DFT results

compound  space group  case  functional  remark  result
MgCd$_{2}$HgS$_{4}$  P3m1, No. 156  -  HSE06  -  calculated band gap E$_{g}$ 1.8 eV
M'-type lutetium orthotantalate  -  ε$_{biax}$ = +2% in the (100) plane  HSEsol  -  calculated band gap E$_{g}$ 5.7 eV
SrNiSO$_{6}$  P312, No. 149  ε$_{biax}$ = -0.5% in the (0001) plane  PBEsol  -  calculated band gap E$_{g}$ 1.2 eV
Co$_{4}$NiVS$_{8}$  R3m, No. 160  +3% biaxial (0001) strain at constant perpendicular cell length  r2SCAN  -  mean nearest-neighbor separation 2.248 angstrom; shortest center-to-vertex distance in the Ni coordination polyhedron 2.167 angstrom; distance from Ni to its farthest first-shell neighbor 2.199 angstrom
YScTl2Se4  P2/m  -  PET-OMAD-S (machine-learned potential)  -  shear modulus (VRH average) 24.57 GPa; VRH-averaged elastic modulus E 62.44 GPa; polycrystalline Poisson's ratio ν (Hill average) 0.271; speed of sound (longitudinal, polycrystalline) 3.401 km s⁻¹; transverse elastic wave velocity in the polycrystal 1.907 km s⁻¹; elastic Debye temperature θ$_{D}$ 212.3 K
Y$_{3}$TaO$_{7}$  Cmcm, No. 63  -  MACE-MPA-0 (machine-learned potential)  -  ΔH$_{f}$ -3.6 eV/atom
Zn$_{2}$TiTe$_{4}$  I$\bar{4}$2m, No. 121  -  LDA  doubtful: the gap is so narrow that the bands may be inverted  hole effective mass m$_{h}$* harmonically averaged over directions 0.451 m₀
Ga$_{5}$Al$_{3}$As$_{8}$  R3m, No. 160  under uniaxial strain of -0.5% in the [11$\bar{2}$0] direction  PET-MAD-S 1.6 (machine-learned potential)  -  mean atomic volume 23 A^3/atom